DFT results

Within ωB97X-D3(BJ), gaseous Te(SiH3)2⁻ (doublet, anion of: bis(silyl)tellurium) is found to have a shortest distance from the central tellurium atom to a ligand silicon atom of 2.419 Å, a longest center-to-ligand Te–Si distance of 2.994 Å and a Si–Te–Si angle of 80 °.